With GGA-PBE, we obtain for Bi2 Pb1 Pt4 Sb1 [Pmm2, orthorhombic] a distance from lead to the furthest atom in its first coordination sphere of 2.922 Å.
With HSE06@PBE, we obtain for In1 Se1 [R3m, rhombohedral] a calculated lowest direct bandgap of 0.889 eV. Experiment gives In1 Se1 (R3m) a smallest direct gap of 1.35 eV (rhombohedral).